DFT results

a-InGaZnO4 (cooling rate 270 K/ps), O atom (bonded to 1 In, 1 Ga and 2 Zn; 2.87 Å from the defect) at an O vacancy holding one H (charge -1; as H on metal; the missing O was bonded to 1 In, 1 Ga and 2 Zn; nearest metals Ga at 1.9 Å, Zn at 2.1 Å, In at 2.3 Å, Ga at 2.4 Å and Zn at 2.5 Å) by r²SCAN (remark: such values missed their lab check; a learned potential made the glass; metals trap two of the electrons, and in HSE06 such forms are almost never as stable as charge +1) => ¹⁷O quadrupole coupling constant (C_Q) -3.40 MHz, quadrupole asymmetry parameter η 0.31